When LiMn2AsS in P4mm is calculated with r2SCAN, the calculated electronic band gap is 0.70 eV.